Simulation summary

rVV10 predicts that monoclinic Cd4BrCl7 (Pm) has a cell volume per atom of 25.8 Å3/atom. HSE06 predicts that rhombohedral MgLu3O (R-3m) (on the lattice of MgGd3O) has a theoretical E_g of 0.00 eV. HSE06 predicts that hexagonal K4Na2PAs (P-6m2) has a ΔE_f of -0.37 eV/atom. BLYP gives trigonal ScSnIO6 (P312) (remark: doubtful) an orientationally averaged electronic relative permittivity ε_r,∞ of 5.301 and a static refractive index n(0) averaged over directions of 2.302.